crystal  symmetry  functional  volume [Å³/atom]
HgTl2ClF  I-4m2, no. 119  PET-MAD-S 1.6 (machine-learned potential)  30.5